RPA+rSE@PBEsol//r2SCAN+rVV10 run on BCl3 adsorbed on Si(100)-(2×1), with one Cl on each dimer atom, coverage 0.85 per nm², intact (remark: not checked against measurements) finished: adsorption energy (negative if bound) = -0.24 eV
HSE06-D3//r2SCAN+rVV10 run on atomic O adsorbed on α-quartz SiO2(10-10) with 7.6 vicinal silanols per nm², coverage 0.76 per nm² (remark: the same calculation in r2SCAN+rVV10 missed its lab check; at best metastable, as a reacted form is lower in r2SCAN+rVV10; a bond of the surface opens) finished: adsorption energy (negative if bound) = -0.94 eV, adsorption energy (against half a free O2 molecule) = 1.78 eV
ωB97M-V//r2SCAN+rVV10 run on SiF4 on a-Si3N4 with 4.3 NH2 and 4.3 NH per nm², coverage 0.86 per nm², intact (remark: not checked against measurements; one small patch, and a learned potential made the glass; the surface is metastable, as it has a lower form; at best metastable, as a reacted form is lower in r2SCAN+rVV10) finished: adsorption energy (negative if bound) = -0.93 eV
RPBE//rev-vdW-DF2 run on Cu(hfac)(vtms) adsorbed on Al-terminated θ-CuAl2(001), hfac: hexafluoroacetylacetonate, vtms: vinyltrimethylsilane, SiC5H12 (remark: the same calculation in rev-vdW-DF2 missed its lab check) finished: adsorption energy (negative if bound) = -1.24 eV, formation energy (against Cu(s), CH4(g), SiH4(g), H2O(g), HF(g) and H2(g)) = 13.89 eV
rev-vdW-DF2 run on Hhfac adsorbed on Ru(0001), Hhfac: hexafluoroacetylacetone (enol) (remark: this method missed its lab check) finished: adsorption energy (negative if bound) = -2.27 eV, formation energy (against H2O(g), CH4(g), HF(g) and H2(g)) = 7.48 eV
r2SCAN+rVV10 run on ruthenocene on clean Ta(110), coverage 0.81 per nm², intact (remark: this method missed its lab check; partly dissociated, with a bond stretched by over 18%) finished: adsorption energy (negative if bound) = -4.20 eV
optB88-vdW//rev-vdW-DF2 run on MoF5 adsorbed on the (110) facet of tetragonal-phase MoSi2 terminated by molybdenum and silicon (remark: the same calculation in rev-vdW-DF2 missed its lab check) finished: adsorption energy (negative if bound) = -3.57 eV, formation energy (against Mo(s), HF(g) and H2(g)) = -4.60 eV
rev-vdW-DF2//r2SCAN+rVV10 run on pyrrole adsorbed on amorphous Si2N2O with 1.7 NH2, 3.4 OH and 3.4 NH per nm², coverage 0.85 per nm², intact (remark: not checked against measurements; one small patch, and a learned potential made the glass; the surface is metastable, as it has a lower form) finished: adsorption energy (negative if bound) = -0.65 eV